Simulation summary

compound  space group  method  remark  ΔE_mix vs. Cm NaLi₃Be₂S₄ and Cm NaLi₃Be₂Te₄ [meV per atom]
monoclinic Be2 Li3 Na1 S3 Te1  Cm  DFT-HSE06  doubtful: the cell and its end members may not have kept one structure  13.73
monoclinic Be2 Li3 Na1 S1 Te3  Cm  optB88-vdW  doubtful: it includes the strain energy of another functional's geometry  10.97